Calculated properties

GGA-PBEsol gives a neutral vacancy on the sulfur sublattice (VS) in PbMgSSe [No. 10] (relative to the pure elements, supercell of 32 atoms) a formation energy E_f of 2.43 eV.

vdW-DF-cx gives Sc substituting for Ti in Zr2TiGa2 [C2/m] (1 in 7) a N(E) within ~0.4 eV of E_F of 0.915 states/eV per atom.

optPBE-vdW gives MoZrSe4 [No. 8] a N(E) within ~0.4 eV of E_F of 0.364 states/eV per atom.

r²SCAN gives the (10-10) surface of Sc6ZnBi2 [P-62m] (6.7 Å film) a N(E) within ~0.2 eV of E_F of 1.199 states/eV per atom.

HSE06 gives AuSr2N(11-20) [No. 160] (7.6-Å-thick slab) a calculated bandgap of 0.39 eV.

GGA-PBEsol gives Ti3NSe [No. 63] a K_0 of 170 GPa.

OFR2 gives a neutral Mo vacancy in Ta2Mo [I4/mmm] (27-atom cell, Ta-rich) (remark: doubtful: it includes the strain energy of another functional's geometry) a formation energy E_f of 2.58 eV.

HSE12 gives Ni5Co(110) [No. 123] (5.2-Å-thick slab) (remark: doubtful: the run may have ended in a false, metastable or unconverged electronic or spin state) a vacuum work function of 4.15 eV.

PET-OMAD-S (machine-learned potential) predicts that LaZn2GeC [Cmcm] has a V/N of 17.0 Å3/atom.

HSE06 gives AgKCsSb [No. 40] an electron effective mass m* of 0.24 m0.

MS-PBEl predicts that Sn substituting for Ge in Pt2PdGe [Fmmm] (1 in 8) has a N(E) within ~0.4 eV of E_F of 0.355 states/eV per atom.

r²SCAN gives a zinc atom occupying a bismuth lattice site (ZnBi) in NbBiBa2O6 [No. 12] (1 in every 4 substituted) a ΔE_sub of -0.05 eV.

r²SCAN gives V5Ni [C2/m] a N(E) within ~0.4 eV of E_F of 1.149 states/eV per atom.

HSE06 predicts that BiSbV2O8 [No. 82] has a mass per unit volume of 6.289 g cm⁻³, an average distance from each atom to its closest neighbor of 1.826 angstrom, a lattice constant a of 5.075 angstrom, a lattice constant c of 11.49 angstrom, an average distance from Bi to its 8 nearest neighbors of 2.443 angstrom and an average distance from Sb to its 8 nearest neighbors of 2.406 angstrom.

HSE06 predicts that a gallium atom occupying a germanium lattice site (GaGe) (4-fold site) in GeS [No. 38] (1 in every 12 substituted) has a N(E) within ~0.4 eV of E_F of 0.120 states/eV per atom.

LDA gives Al2SiS [No. 122] (remark: doubtful: it includes the strain energy of another functional's geometry) a ΔE_f of -0.40 eV atom⁻¹.

optB88-vdW predicts that AlZn2La3(110) [No. 123] (10.4-Å-thick slab) (remark: doubtful: it includes the strain energy of another functional's geometry) has a specific surface energy of 0.90 J/m^2.

GGA-PBEsol predicts that a (10-10) thin film of SnPbS2 (film thickness ~8 Å, {211}-oriented with respect to the parent cubic axes) has an electron affinity χ of 4.09 eV.

GAM gives the (010) surface of Ca7Pd2Au2 [Imm2] (15.2 Å film) a vacuum work function of 3.09 eV.

r²SCAN predicts that SnAgSc(11-20) [No. 187] (4.7-Å-thick slab) has a N(E) within ~0.2 eV of E_F of 0.952 states/eV per atom.

LDA predicts that a neutral vacancy on the vanadium sublattice (v_V) in V2CS [No. 166] (28-site supercell) has a N(E) within ~0.4 eV of E_F of 0.631 states/eV per atom.

r²SCAN+D3(BJ) gives Cu2P(111) [No. 225] (6.2-Å-thick slab) a vacuum work function of 5.14 eV.

HSE06+D3(BJ) predicts that Bi2IBr5 [No. 1] has a V/N of 35.0 Å3/atom.

rev-vdW-DF2 predicts that the (0001) surface of Li3As [P63/mmc] (11.7 Å film) has a valence band maximum below the vacuum level of 3.14 eV.

BEEF-vdW predicts that SnZn2Mg3 [No. 123] has a N(E) within ~0.2 eV of E_F of 0.383 states/eV per atom.

GGA-PBEsol predicts that PtBa2Si(010) [No. 38] (5.0-Å-thick slab) has a vacuum work function of 1.87 eV.

SevenNet-l3i5+D3(BJ) (machine-learned potential) predicts that Al3GaP2Sb2(010) [No. 8] (6.2-Å-thick slab) has a specific surface energy of 0.85 J/m^2.

optB88-vdW predicts that the (11-20) surface of AuAlS2 [R-3m] (12.3 Å film) has an electron affinity χ of 4.27 eV.

optB86b-vdW gives α′-InAg3 (remark: doubtful: it includes the strain energy of another functional's geometry) a ΔE_f of -0.03 eV atom⁻¹.

r²SCAN gives Ba3Mg2As4 [C2/m] a V/N of 29.7 Å3/atom.

SG4 gives Bi2Co2TaSc(110) [No. 31] (7.7-Å-thick slab) (remark: doubtful: it includes the strain energy of another functional's geometry) a specific surface energy of 1.90 J/m^2.

GGA-PBEsol gives a neutral vacancy on the silicon sublattice (VSi) (4-fold site) in Au4MgBa2Si3 [No. 115] (40-site supercell) a N(E) within ~0.4 eV of E_F of 0.457 states/eV per atom.